formula  space group  system  method  remark  result
Si(111), with one OH on each top Si atom  -  reaction O-H* + InMe3 → O-InMe2* + CH4 (first ligand exchange), 1.15 nm² cell  rev-vdW-DF2//r2SCAN+rVV10  r2SCAN+rVV10 missed its lab check on barriers  intrinsic activation energy (adsorbed state to transition state) 0.58 eV; ETS relative to the separated reactants -0.15 eV; activation barrier for the reverse reaction, starting from the adsorbed products 1.50 eV; effective barrier with desorption included (largest climb from any state to a later one along the reaction path) 0.58 eV
a-InGaZnO (In:Ga:Zn = 3:2:1)  -  Ga atom (with a share of the trapped electrons; neighbours O at 1.92, 1.94 and 1.96 Å; nearest metal In at 2.70 Å; 2.84 Å from the defect) at an O vacancy holding one H (charge -1; as H on metal; the missing O was bonded to 1 In and 2 Ga; nearest metals Ga at 1.8 Å, In at 2.4 Å, Ga at 2.8 Å, In at 3.4 Å and Ga at 3.5 Å)  r²SCAN  not checked against measurements; a learned potential made the glass; it may ionize in a larger cell; metals trap two of the electrons, and in HSE06 such forms are almost never as stable as charge +1; without the cell's charged background, about 0.2 eV higher per unit of positive charge; with the core hole its sign may differ  initial-state gallium 1s core-electron binding energy minus its mean value in the film without defects 0.00 eV; defect-induced initial-state shift in the Ga 1s binding energy of the same atom -0.04 eV
organosilicate glass (SiCOH) with CH3/Si = 1/3 (Si30C10O55H30 model)  -  reaction Si-O + H2S → Si-SH + H-O of one molecule with one Si-O bond, at one 1.63 Å bond picked for a low transition state, with the attacked Si bonded to 4 O, and the leaving O to 2 Si at an angle of 126° to the bond  r2SCAN+rVV10  this method missed its lab check on reaction energies; the glass is a bond-switching model  ΔE_rxn (vs. free molecule + empty glass, negative = favourable) 0.56 eV
rearranged F-bearing amorphous Al2O3 surface in which 5.4 O atoms per nm² have each been replaced by 2 F  -  1.11 nm² cell  RPBE//r2SCAN+rVV10  a rebuilt layer, which a real surface needn't reach; one patch of a glass that a learned potential made  shift of the vacuum level from the unmodified surface, relative to the potential deep in the slab -0.59 eV
amorphous Ga2O3  -  O atom (bonded to 3 Ga; 3.44 Å from the defect) at interstitial H (charge -1; as H on metal; nearest metals Ga at 1.5 Å, Ga at 2.6 Å, Ga at 2.6 Å, Ga at 2.7 Å and Ga at 3.4 Å)  r²SCAN  not checked against measurements; a learned potential made the glass; usually not the lowest form at this charge; without the cell's charged background, about 0.2 eV higher per unit of positive charge; with the core hole its sign may differ  initial-state oxygen 1s core-electron binding energy minus its mean value in the film without defects 0.24 eV; defect-induced initial-state shift in the O 1s binding energy of the same atom -0.01 eV
α-In2Se3-type monolayer of AlInSeTe2 with Te-Al-Se-In-Te stacking from the bottom  -  the polar form is the one with its fourfold metal below, uniform polarization reversal at fixed lattice, starting with the fourfold metal below and sixfold above, s is the path length over all atoms  r2SCAN+rVV10  not checked against measurements  electric potential of the vacuum above relative to the vacuum below at s = 0.36 Å -1.12 V; electric potential of the vacuum above relative to the vacuum below at s = 0.7 Å -1.02 V; electric potential of the vacuum above relative to the vacuum below at s = 1.05 Å -0.86 V; electric potential of the vacuum above relative to the vacuum below at s = 1.4 Å -0.66 V; electric potential of the vacuum above relative to the vacuum below at s = 1.74 Å -0.45 V; electric potential of the vacuum above relative to the vacuum below at s = 2.1 Å -0.23 V
bare m-HfO2(-111)  -  band of the torsion of CH3 bonded to N (mixed with the skeletal bend at N bonded to two C and Hf; the 2nd highest in wavenumber of 3 such; one mode per cell) at the reacting site after the step SiMe2(NMe2)2 → SiMe2(NMe2)* + NMe2*, 1.3 nm² cell  GGA-PBEsol  not checked against measurements; the product may have lower forms; rough, from few k-points  in-plane infrared intensity Ix + Iy per cell 5.2 km/mol
Si at the Sn site of monolayer SnSe in its puckered, phosphorene-type phase (free-standing)  -  -  rev-vdW-DF2  a lower bound, as the guest's own compounds aren't counted; not checked against measurements  neutral dopant formation energy in Sn-rich conditions with diamond-structure Si as the dopant reference 1.01 eV; neutral dopant formation energy in Se-rich conditions with diamond-structure Si as the dopant reference 0.33 eV
bare (111)-oriented aluminum surface  -  O atom (bonded to C and Al, and to Al of the surface) of intact adsorbed AlMe2(OiPr), coverage 0.91 per nm²  PBEsol ΔSCF on r2SCAN+rVV10 geometries  its lab check passed, but had no case like this  EB(O 1s) (EF = 0, calibrated to one experimental line) 532.30 eV
aqueous conversion of [Ce(H2PO4)3(H2O)6] (tricapped trigonal prismatic, doublet, ligand bound by 3 phosphoryl O, protonated at phosphoryl O ×6) to [Ce(H2PO4)3(H2O)4] (pentagonal bipyramidal, doublet, ligand bound by 3 phosphoryl O, protonated at phosphoryl O ×6)  -  balanced by liquid water; ligand, in any protonation state: phosphate  LC-ωPBE-D3(BJ)/SMD//B3LYP-D4 with no outer waters  not checked against measurements  ΔG° at 25 °C 5.4 kJ mol⁻¹
RuSi  Pm-3m  migration of the cobalt interstitial  r²SCAN  -  cobalt Bader net charge in the minimum-energy state -0.95 e; local magnetic moment on Co in the most stable configuration 0 μ_B; defect relaxation volume in the ground state 20.0 Å3; d_min(Co-Si) in the lowest-energy configuration 2.03 Å; d_min(Co-Ru) in the lowest-energy configuration 2.08 Å
Zn2SnO4 (P4122) doped with 3.1×10^21 cm^-3 In on Zn sites (12.5% substitution)  -  periodic array of neutral dopants, site beside 4 O, at the undoped r2SCAN lattice, site symmetry 2, no spin-orbit coupling  LAK on r2SCAN geometries  not checked against measurements; another form is close in energy, and other methods may prefer it; the Fermi level is uncertain  Fermi level relative to the conduction band minimum 1.870 eV